{"compound": "TiSnPt2Se8", "space_group": "Cm", "system": "sheet, 2 layers", "method": "HSE06+D3", "VBM depth below vacuum [eV]": 5.82}
{"compound": "Cd2ZnO3", "space_group": "#44", "system": "sulfur at the oxygen position (next to 3 Cd and 1 Zn), 16.7% S", "method": "DFT-HSE06", "calculated width of the largest electronic gap close to EF [eV]": 1.244, "calculated ε(lowest unoccupied) − ε(highest occupied) [eV]": 1.244}
{"compound": "RbNbCl6", "space_group": "#148", "system": "(11-20) surface plane, 14.1 Å film", "method": "MS0", "VBM depth below vacuum [eV]": 7.82}
{"compound": "InGa5TeSe5", "space_group": "#8", "method": "rev-vdW-DF2", "heat of formation [eV atom⁻¹]": -0.49}
{"compound": "Cs3YF6", "space_group": "#2", "system": "neutral krypton in an interstitial position, 30-atom cell, from the pure elements", "method": "SevenNet-0 (machine-learned potential)", "formation energy E_f [eV]": 2.41}
{"compound": "Fe3Co4Pt3Ni2", "space_group": "#6", "method": "DFT-PBEsol", "near-Fermi-level density of states (DOS, window half-width ≈ 0.4 eV) [states/eV per atom]": 1.051, "degree of spin polarisation around EF [%]": -40.20, "maximum spin magnetic moment on a single atom [Bohr magnetons]": 2.801}
{"compound": "Zr6PtPd", "space_group": "#139", "system": "(100) surface plane, 4.7 Å film", "method": "DFT-r2SCAN", "calculated band gap [eV]": 0.00}
{"compound": "V3Mo8", "space_group": "#12", "system": "niobium at the vanadium position (site 2 of 2), 1 in 9", "method": "SevenNet-0 (machine-learned potential)", "energy of substitution [eV]": 0.10}